| compound | symmetry | case | theory | result |
|---|---|---|---|---|
| HfZrO4 | Pc | Mg on Hf's site next to Ta on Hf's site, polar orthorhombic phase, Hf and Zr in alternate (001) planes, charge 0, spin 1/2, about C1 symmetry | r2SCAN on HSE06 geometries | net spin on all the Hf atoms -0.01 electrons; net spin on all the Mg atoms -0.01 electrons; net spin on all the O atoms 1.03 electrons; net spin on all the Ta atoms 0.00 electrons; net spin on all the Zr atoms -0.02 electrons |
| baddeleyite-type HfO2 | - | nearest-neighbor In(Hf)–Nb(Hf) pair, q = +1, S = 1/2, approximately C1 symmetry | r2SCAN on HSE06 geometries | net spin on all the Hf atoms -0.04 electrons; net spin on all the In atoms 0.00 electrons; net spin on all the Nb atoms 0.00 electrons; net spin on all the O atoms 1.04 electrons |